{"compound": "Ag6BaP2", "space_group": "P4/mmm", "system": "neutral silver-site vacancy (14-fold site), 36-atom host supercell, chemical potentials taken from the elemental phases", "method": "vdW-DF2", "remark": "doubtful: it includes the strain energy of another functional's geometry", "formation energy [eV]": 0.20}
{"compound": "HfTiSe4", "space_group": "Imma", "system": "neutral F interstitial, 24-atom cell, from the pure elements", "method": "PBEsol", "formation energy [eV]": -0.32}
{"compound": "ordered Mg0.25Cd0.75Te", "space_group": "I-42m", "system": "neutral cadmium-site vacancy (site 1 of 2), 40-atom host supercell, chemical potentials taken from the elemental phases", "method": "PBEsol", "remark": "doubtful", "formation energy [eV]": 2.68}
{"compound": "Br2I2In2Sn", "space_group": "P-1", "system": "neutral tin antisite on the indium site, 35-atom host supercell, chemical potentials taken from the elemental phases", "method": "HSE06", "remark": "doubtful: it includes the strain energy of another functional's geometry", "formation energy [eV]": 1.54}
{"compound": "CuGa4Pt3Y2", "space_group": "P-4m2", "system": "neutral platinum antisite on the gallium site (site 3 of 3), 30-atom host supercell, chemical potentials taken from the elemental phases", "method": "r2SCAN", "formation energy [eV]": 0.57}
{"compound": "Mo3Se4TaTe4", "space_group": "Cm", "system": "neutral oxygen interstitial, 24-atom host supercell, chemical potentials taken from the elemental phases", "method": "r2SCAN", "remark": "doubtful: it includes the strain energy of another functional's geometry", "formation energy [eV]": -1.17}
{"compound": "Ag10In3Sb2Sn", "space_group": "Pm", "system": "neutral indium-site vacancy (next to 12 Ag), 32-atom host supercell, chemical potentials taken from the elemental phases", "method": "r2SCAN", "remark": "doubtful: a label or description may not fit the structure that was computed", "formation energy [eV]": 0.43}
{"compound": "HfP3Rh6Si", "space_group": "P-6", "system": "neutral phosphorus-site vacancy, 33-atom host supercell, chemical potentials taken from the elemental phases", "method": "MS-B86bl", "remark": "doubtful: it includes the strain energy of another functional's geometry", "formation energy [eV]": 2.81}
{"compound": "In6AlP5Sb2", "space_group": "P1", "system": "neutral P interstitial, 28-atom cell, from the pure elements", "method": "SevenNet-0 (machine-learned potential)", "formation energy [eV]": 1.50}
{"compound": "Au2BiCu4Sn5", "space_group": "P3m1", "system": "neutral tin-site vacancy (site 3 of 5), 36-atom host supercell, chemical potentials taken from the elemental phases", "method": "SOGGA", "remark": "doubtful: it includes the strain energy of another functional's geometry", "formation energy [eV]": 1.91}
{"compound": "Cl6Na2PbSr", "space_group": "R3", "system": "neutral sodium antisite on the strontium site, 40-atom host supercell, chemical potentials taken from the elemental phases", "method": "PBEsol", "formation energy [eV]": 4.45}
{"compound": "BiMg6Sn5", "space_group": "C2/m", "system": "neutral tin-site vacancy (site 1 of 3), 24-atom host supercell, chemical potentials taken from the elemental phases", "method": "r²SCAN+rVV10", "remark": "doubtful: it includes the strain energy of another functional's geometry", "formation energy [eV]": 0.56}
{"compound": "NaPPdS4", "space_group": "Fmmm", "system": "neutral palladium interstitial, 28-atom host supercell, chemical potentials taken from the elemental phases", "method": "MS2", "remark": "doubtful: it includes the strain energy of another functional's geometry", "formation energy [eV]": 1.74}
{"compound": "Ba3La3MgSe8", "space_group": "R-3m", "system": "neutral lanthanum-site vacancy, 30-atom host supercell, chemical potentials taken from the elemental phases", "method": "PBEsol", "formation energy [eV]": 5.09}
{"compound": "Co8MoNb3", "space_group": "P3m1", "system": "neutral niobium-site vacancy (next to 12 Co, 1 Mo and 3 Nb), 36-atom host supercell, chemical potentials taken from the elemental phases", "method": "MACE-MPA-0 (machine-learned potential)", "formation energy [eV]": 2.96}
{"compound": "As3Ca6O2", "space_group": "I4/mmm", "system": "neutral calcium interstitial, 33-atom host supercell, chemical potentials taken from the elemental phases", "method": "PET-OMat-S (machine-learned potential)", "formation energy [eV]": -1.65}
{"compound": "Cd4S3Se2Zn", "space_group": "Cm", "system": "neutral selenium-site vacancy (next to 4 Cd), 30-atom host supercell, chemical potentials taken from the elemental phases", "method": "r²SCAN+SOC", "remark": "doubtful: it includes the strain energy of another functional's geometry", "formation energy [eV]": 2.83}
{"compound": "Ga3Pt4SnSr2", "space_group": "P-4m2", "system": "neutral tin antisite on the platinum site (site 3 of 3), 30-atom host supercell, chemical potentials taken from the elemental phases", "method": "r2SCAN", "remark": "doubtful", "formation energy [eV]": 1.63}
{"compound": "Mg2Ir2Si", "space_group": "P4/mbm", "system": "neutral Si vacancy, 40-atom cell, from the pure elements", "method": "r2SCAN", "formation energy [eV]": 2.42}
{"compound": "AlBaOSr2", "space_group": "Pmmm", "system": "neutral strontium-site vacancy, 30-atom host supercell, chemical potentials taken from the elemental phases", "method": "r2SCAN", "formation energy [eV]": 1.23}
{"compound": "In5N2P3", "space_group": "Cm", "system": "neutral phosphorus interstitial, 30-atom host supercell, chemical potentials taken from the elemental phases", "method": "LDA", "remark": "doubtful: it includes the strain energy of another functional's geometry", "formation energy [eV]": 2.04}
{"compound": "Li2TeCl6", "space_group": "P-31m", "system": "neutral Li vacancy, 27-atom cell, from the pure elements", "method": "TPSS", "remark": "doubtful: it includes the strain energy of another functional's geometry", "formation energy [eV]": 4.23}
{"compound": "AgPt3", "space_group": "C2/m", "system": "neutral oxygen interstitial, 36-site supercell, μ_Ag at the Ag-rich limit", "method": "r2SCAN", "remark": "doubtful", "formation energy [eV]": 1.44}
{"compound": "HgSeTe2Zn2", "space_group": "P1", "system": "neutral mercury interstitial, 24-atom host supercell, chemical potentials taken from the elemental phases", "method": "PET-OMat-S (machine-learned potential)", "formation energy [eV]": 1.69}